Compound & Space group & Case & Method & Remark & Result \\
\hline
the product complex of the gas-phase ligand exchange InCl3 + Al(C2H5)3 → In(C2H5)Cl2 + Al(C2H5)2Cl & - & singlet & PW6B95-D3(BJ)//ωB97X-D3(BJ) & not checked against measurements & enthalpy relative to the separated reactants at 298 K -209.9 kJ/mol \\
Cu$_{2}$O & Pn$\bar{3}$m & Bi substituting for Cu (BiCu) & r²SCAN with HSE06 band edges & such peaks were too low in GaN & peak photon energy emitted if hole capture by the 0 charge state is radiative 1.01 eV \\